{"formula": "a-Sb₅₅Ge₈S₃₇", "xc": "r²SCAN+rVV10", "remark": "a learned potential made the glass", "ρ [g/cc]": 4.837, "modulus of elasticity [GPa]": 26.4, "mean coordination number (MCN)": 2.79, "mean bond length [angstrom]": 2.634, "formation energy [eV per atom]": -0.0634}
{"formula": "amorphous Si68Zn32 oxide", "xc": "r²SCAN with HSE06's shift", "remark": "a learned potential made the glass", "calculated Tauc gap [eV]": 4.73, "index of refraction at 633 nm": 1.568}
{"formula": "amorphous 76.5ZnO-9.3In₂O₃-14.2MgO (mol%)", "xc": "r²SCAN with HSE06's shift", "remark": "a learned potential made the glass", "index of refraction at 633 nm": 2.056}
{"formula": "amorphous 74.2HfO₂-25.8Al₂O₃ (mol%)", "xc": "r²SCAN+rVV10", "remark": "a learned potential made the glass", "ρ [g/cc]": 7.548, "modulus of elasticity [GPa]": 153, "average coordination number of the cations": 5.80, "mean bond length [angstrom]": 2.014, "formation energy [eV per atom]": -3.53}
{"formula": "amorphous 88.3HfO₂-11.7Ta₂O₅ (mol%)", "xc": "r²SCAN with HSE06's shift", "remark": "a learned potential made the glass", "calculated Tauc gap [eV]": 5.08, "index of refraction at 633 nm": 2.088}
{"formula": "amorphous 64.4HfO₂-13Nb₂O₅-22.6TiO₂ (mol%)", "xc": "r²SCAN+rVV10", "remark": "a learned potential made the glass", "ρ [g/cc]": 7.161, "modulus of elasticity [GPa]": 125, "average coordination number of the cations": 6.15, "mean bond length [angstrom]": 2.050, "formation energy [eV per atom]": -3.42}
{"formula": "amorphous Si81Al10La9 oxide", "xc": "a learned potential", "ρ [g/cc]": 2.607, "atomic density [atoms/nm³]": 66.68, "average coordination number of the cations": 4.228}
{"formula": "amorphous Ge88Ta12 oxide", "xc": "r²SCAN with HSE06's shift", "remark": "a learned potential made the glass", "calculated Tauc gap [eV]": 5.03, "index of refraction at 633 nm": 1.679}
{"formula": "amorphous 36.6Al₂O₃-47.3ZrO₂-16La₂O₃ (mol%)", "xc": "DFT-r2SCAN", "remark": "a learned potential made the glass", "ε(0)": 17.1}
{"formula": "a-As₃₁Ge₁₈S₄₃.₉Te₇.₁", "xc": "a learned potential", "ρ [g/cc]": 3.449, "atomic density [atoms/nm³]": 34.92, "average CN": 2.683}
{"formula": "amorphous Si61N31O8 at 2.295 g/cm³", "xc": "r²SCAN+rVV10", "remark": "a learned potential made the glass", "modulus of elasticity [GPa]": 128, "mean coordination number (MCN)": 3.46, "mean bond length [angstrom]": 1.983, "formation energy [eV per atom]": -0.734, "pressure P [GPa]": -4.0}
{"formula": "a-Ga₃₀Si₁₁Te₅₉", "xc": "r²SCAN with HSE06's shift", "remark": "a learned potential made the glass; this method failed a lab check: Tauc gap, between like materials", "calculated Tauc gap [eV]": 1.15}
{"formula": "amorphous 66SnO₂-22.7SiO₂-8.2ZnO-3.1In₂O₃ (mol%)", "xc": "DFT-r2SCAN", "remark": "a learned potential made the glass", "ε(0)": 12.6}
{"formula": "amorphous Al50La37Si8Ti5 oxide", "xc": "DFT-r2SCAN", "remark": "a learned potential made the glass", "formation energy [eV per atom]": -3.363}
{"formula": "amorphous B70Mg22Si8 oxynitride with 20% N", "xc": "DFT-r2SCAN", "remark": "a learned potential made the glass", "ε(0)": 5.49}
{"formula": "amorphous 65.1SiO₂-20.6BaO-7.4B₂O₃-6.9Y₂O₃ (mol%)", "xc": "r²SCAN with HSE06's shift", "remark": "a learned potential made the glass", "calculated Tauc gap [eV]": 6.73, "index of refraction at 633 nm": 1.609}